First-principles data

VMo2 [I4/mmm] by HSE06 hybrid DFT => DOS near EF (about ±0.2 eV) 0.367 states/eV per atom, Fermi velocity averaged over the Fermi surface 8.528 10⁵ m/s